* bare Cu(100), ordered monolayer of the amine C10H6F17N (R-NH2 → RNH2*, R = 1H,1H,2H,2H-perfluorodecyl), 2.63 molecules per nm², 1 per cell: rev-vdW-DF2 (remark: this kind of calculation missed its lab check) monolayer thickness (from the uncoated surface's top atom to the molecules', not counting H) 11.1 Å
* (111) face of bare silver, ordered monolayer of the phosphonic acid C11H25O4P (R-PO(OH)2 → RPO3H* + ½ H2, R = 11-hydroxyundecyl), surface density 3.97 molecules per nm², 2 in each cell: rev-vdW-DF2 (remark: this kind of calculation missed its lab check) monolayer thickness (from the uncoated surface's top atom to the molecules', not counting H) 13.6 Å